First-principles data

AlCrO3 (space group R3c) by HSE06 → calculated smallest valence-to-conduction band separation at the same k-point 4.79 eV